[HSE06 ΔSCF on r²SCAN+rVV10 geometries] HfO₂(1̄11) (monoclinic, hydroxylated, 2.3 terminal OH nm⁻² + 2.3 bridging OH nm⁻²), Hf atom (in Br3Hf; bonded to 3 Br, and to 3 O of the surface) of reacted HfBr4 (split into Br3Hf (on Hf and O) and Br (on Hf)), θ = 0.76 nm⁻² (remark: not checked against measurements; other products may be lower; less sure for a transition metal in a compound): Hf 4f7/2 chemical shift referenced to the hafnium atom bonded to 4 Br in the free HfBr₄ molecule = -1.66 eV